Computed values

polar orthorhombic (Pca21) Hf₀.₅Zr₀.₅O₂ with Gd on 6.25% of the cation sites and F on 3.12% of the anion sites, stress-free, one quasi-random Hf15Zr15Gd2O62F2 cell, lowest unconstrained path found for polarization reversal in 32 formula units by r2SCAN+rVV10 (remark: 4f levels left out) → volume per cation site (TS) 33.70 Å³, computed electronic band gap (at the transition state) 4.61 eV
polar orthorhombic (Pca21) ZrO2 with Al on 3.12% of the cation sites and F on 1.56% of the anion sites, stress-free, one quasi-random Zr31AlO63F cell by r2SCAN+rVV10 → unit-cell volume per cation site 33.83 Å³, mean polar displacement of the anions from their fluorite sites 0.270 Å
antipolar Pbca ZrO₂ co-doped with 12.5% Al and 6.25% Si on the cation sublattice and charge-compensated by 3.12% vacancies on the O sublattice, stress-free, one quasi-random Zr26Al4Si2O62 cell by r2SCAN+rVV10 → unit-cell volume per cation site 32.44 Å³
wurtzite AlN with Sc on 16.7% of the cation sites, (0001) film at +1% biaxial strain, one quasi-random Al40Sc8N48 cell by r2SCAN+rVV10 → unit-cell volume per cation site 22.11 Å³, lattice constant ratio (c/a) 1.541, ū (cell-averaged internal parameter) 0.3913, mean biaxial stress (tension positive) 3.7 GPa
o-HfO₂ (Pca2₁, polar) with 1.56% of O sites vacant and uncompensated, clamped to the polar phase's (111) plane at +2% biaxial strain, in its own lowest orientation, Hf32O63 cell by r2SCAN+rVV10 → unit-cell volume per cation site 33.81 Å³, mean biaxial stress (tension positive) 6.9 GPa
HfO₂:(In,Nb) in the polar Pca2₁ phase, on 3.12% and 3.12% of cation sites respectively, stress-free, one quasi-random Hf30InNbO64 cell, lowest unconstrained path found for polarization reversal in 32 formula units by r2SCAN+rVV10 → volume per cation site (TS) 32.86 Å³, computed electronic band gap (at the transition state) 3.74 eV
w-GaN, (0001) film at -1% biaxial strain, lowest unconstrained path found for polarization reversal in 48 formula units by r2SCAN+rVV10 → volume per cation site (TS) 22.71 Å³, c/a ratio at the transition state 1.686, computed electronic band gap (at the transition state) 2.37 eV
Si-doped polar orthorhombic HfO₂ (Pca2₁) with Si on 9.38% of cation sites, stress-free, one quasi-random Hf29Si3O64 cell by r2SCAN+rVV10 (remark: the polar phase is strongly distorted) → unit-cell volume per cation site 32.88 Å³, mean polar displacement of the anions from their fluorite sites 0.172 Å
polar orthorhombic (Pca21) ZrO2 with Ca on 3.12% of the cation sites and compensating vacancies on 1.56% of the O sites, (001) film at -2% biaxial strain, one quasi-random Zr31CaO63 cell, uniform polarization reversal through the tetragonal structure by r2SCAN+rVV10 → volume per cation site (TS) 33.14 Å³, computed electronic band gap (at the transition state) 4.21 eV
(Sr, Ti)-codoped w-AlN with Sr on 8.33% and Ti on 8.33% of cation sites, stress-free, one quasi-random Al40Sr4Ti4N48 cell by r2SCAN+rVV10 → unit-cell volume per cation site 22.34 Å³, lattice constant ratio (c/a) 1.586, ū (cell-averaged internal parameter) 0.3843
hexagonal wurtzite Al₀.₆₇Sc₀.₃₃N with a cation-site Ca fraction of 4.17% and an anion-site O fraction of 4.17%, stress-free, one quasi-random Al30Sc16Ca2N46O2 cell by r2SCAN+rVV10 → unit-cell volume per cation site 23.39 Å³, lattice constant ratio (c/a) 1.499, ū (cell-averaged internal parameter) 0.4029
Si-doped polar orthorhombic HfO₂ (Pca2₁) with Si on 3.12% of cation sites, stress-free, one quasi-random Hf31SiO64 cell, lowest unconstrained path found for polarization reversal in 32 formula units by r2SCAN+rVV10 → volume per cation site (TS) 33.16 Å³, computed electronic band gap (at the transition state) 5.20 eV
Al-substituted m-phase HfO₂ (P21/c) with an Al cation fraction of 6.25% and a compensating O-vacancy fraction of 1.56%, clamped to the polar phase's (111) plane at -2% biaxial strain, in its own lowest orientation, one quasi-random Hf30Al2O63 cell by r2SCAN+rVV10 (remark: the monoclinic phase is strongly distorted) → unit-cell volume per cation site 33.80 Å³, mean biaxial stress (tension positive) -3.1 GPa
ZrO₂:(La,Ta) in the polar Pca2₁ phase, on 6.25% and 6.25% of cation sites respectively, stress-free, one quasi-random Zr28La2Ta2O64 cell by r2SCAN+rVV10 → unit-cell volume per cation site 34.48 Å³, mean polar displacement of the anions from their fluorite sites 0.281 Å
Ba-doped polar orthorhombic ZrO₂ (Pca2₁) with Ba on 3.12% of cation sites and charge-compensating vacancies on 1.56% of O sites, clamped to the polar phase's (111) plane at +1% biaxial strain, in its own lowest orientation, one quasi-random Zr31BaO63 cell by r2SCAN+rVV10 → unit-cell volume per cation site 34.59 Å³, mean biaxial stress (tension positive) 3.0 GPa
Mg-doped polar orthorhombic Hf₀.₅Zr₀.₅O₂ (Pca2₁) with Mg on 3.12% of cation sites and charge-compensating vacancies on 1.56% of O sites, (001) film at 0% biaxial strain, one quasi-random Zr16Hf15MgO63 cell by r2SCAN+rVV10 → unit-cell volume per cation site 33.50 Å³, mean polar displacement of the anions from their fluorite sites 0.272 Å, mean biaxial stress (tension positive) 0.0 GPa
o-HfO₂ (Pca2₁, polar) with 6.25% of O sites vacant and uncompensated, stress-free, Hf32O60 cell, lowest unconstrained path found for polarization reversal in 32 formula units by r2SCAN+rVV10 → volume per cation site (TS) 32.39 Å³, computed electronic band gap (at the transition state) 1.29 eV
tetragonal ZrO₂ in P42/nmc with non-compensating O vacancies at 3.12% of the O sites, clamped to the polar phase's (001) plane at +2% biaxial strain, in its own lowest orientation, Zr32O62 cell by r2SCAN+rVV10 (remark: the atoms moved further after the cell was relaxed, which leaves some stress) → unit-cell volume per cation site 34.86 Å³, mean biaxial stress (tension positive) 7.9 GPa
wurtzite GaN with Ca on 12.5% of the cation sites and Sn on 12.5% of the cation sites, stress-free, one quasi-random Ga36Ca6Sn6N48 cell by r2SCAN+rVV10 → unit-cell volume per cation site 24.91 Å³, lattice constant ratio (c/a) 1.608, ū (cell-averaged internal parameter) 0.3804
(Sr, Zr)-codoped w-GaN with Sr on 12.5% and Zr on 12.5% of cation sites, stress-free, one quasi-random Ga36Sr6Zr6N48 cell by r2SCAN+rVV10 → unit-cell volume per cation site 25.60 Å³, lattice constant ratio (c/a) 1.594, ū (cell-averaged internal parameter) 0.3825
(La,Y):HfO₂, tetragonal P42/nmc, 6.25% La plus 6.25% Y cation-site substitution with compensating vacancies on 3.12% of O sites, stress-free, one quasi-random Hf28La2Y2O62 cell by r2SCAN+rVV10 (remark: the tetragonal cell is distorted, and is tetragonal only on average) → unit-cell volume per cation site 33.78 Å³
AlN:Mg,Ta (33.3 and 16.7 cat%, respectively), layered hexagonal structure with the layers fixed flat, stress-free, one quasi-random Al24Mg16Ta8N48 cell by r2SCAN+rVV10 → unit-cell volume per cation site 21.81 Å³, lattice constant ratio (c/a) 1.229
HfO₂:(Lu,Nb) in the polar Pca2₁ phase, on 3.12% and 3.12% of cation sites respectively, stress-free, one quasi-random Hf30LuNbO64 cell, lowest unconstrained path found for polarization reversal in 32 formula units by r2SCAN+rVV10 → volume per cation site (TS) 32.90 Å³, computed electronic band gap (at the transition state) 3.61 eV
Ca-doped polar orthorhombic HfO₂ (Pca2₁) with Ca on 3.12% of cation sites and charge-compensating vacancies on 1.56% of O sites, (001) film at -1% biaxial strain, one quasi-random Hf31CaO63 cell, uniform polarization reversal with oxygen crossing the cation planes, through Pbcm by r2SCAN+rVV10 → volume per cation site (TS) 32.37 Å³, computed electronic band gap (at the transition state) 3.70 eV
zirconium-doped o-HfO₂ (Pbcn), dopant content 25% of cation sites, stress-free, one quasi-random Hf24Zr8O64 cell by r2SCAN+rVV10 → unit-cell volume per cation site 36.58 Å³
antipolar orthorhombic (Pbca) Hf0.5Zr0.5O2 with Si on 3.12% of the cation sites, stress-free, one quasi-random Zr16Hf15SiO64 cell by r2SCAN+rVV10 → unit-cell volume per cation site 33.08 Å³
Ni-doped polar orthorhombic Hf₀.₅Zr₀.₅O₂ (Pca2₁) with Ni on 6.25% of cation sites and charge-compensating vacancies on 3.12% of O sites, stress-free, one quasi-random Hf15Zr15Ni2O62 cell, uniform polarization reversal with the polar and spacer layers swapping roles by r2SCAN+rVV10 → volume per cation site (TS) 33.45 Å³, computed electronic band gap (at the transition state) 2.26 eV
HfO₂ in the orthorhombic Pbcn structure with 6.25% Al and 6.25% Nb substitution on the cation sublattice, stress-free, one quasi-random Hf28Al2Nb2O64 cell by r2SCAN+rVV10 → unit-cell volume per cation site 35.60 Å³
wurtzite Al₀.₇₅Sc₀.₂₅N alloyed with Gd at 16.7% of the cation sites, stress-free, one quasi-random Al28Sc12Gd8N48 cell, uniform polarization reversal through the layered hexagonal structure by r2SCAN+rVV10 (remark: 4f levels left out) → volume per cation site (TS) 23.97 Å³, c/a ratio at the transition state 1.275, computed electronic band gap (at the transition state) 1.57 eV
antipolar orthorhombic (Pbca) Hf0.5Zr0.5O2 with Ca on 3.12% of the cation sites and compensating vacancies on 1.56% of the O sites, clamped to the polar phase's (001) plane at +1% biaxial strain, in its own lowest orientation, one quasi-random Zr16Hf15CaO63 cell by r2SCAN+rVV10 → unit-cell volume per cation site 33.71 Å³, mean biaxial stress (tension positive) 2.6 GPa
Ti-doped polar orthorhombic HfO₂ (Pca2₁) with Ti on 6.25% of cation sites, (001) film at -3% biaxial strain, one quasi-random Hf30Ti2O64 cell, lowest unconstrained path found for polarization reversal in 32 formula units by r2SCAN+rVV10 → volume per cation site (TS) 31.64 Å³, computed electronic band gap (at the transition state) 3.44 eV
vacancy-compensated Sr-doped Pca2₁ HfO₂ (Sr on 6.25% of cation sites, vacancies on 3.12% of O sites) with the dopants filling adjacent cation planes normal to b in turn, stress-free, Hf30Sr2O62 cell by r2SCAN+rVV10 → unit-cell volume per cation site 33.64 Å³, mean polar displacement of the anions from their fluorite sites 0.273 Å